First-principles data

| crystal | space group | system | functional | result |
|---|---|---|---|---|
| orthorhombic NbTaCN | #25 | 2 + 2 superlattice | LAK | density of states within about 0.4 eV of the Fermi level 0.475 states/eV per atom |
| SnSSe | - | nanosheet | rev-vdW-DF2 | calculated band gap 0.9 eV |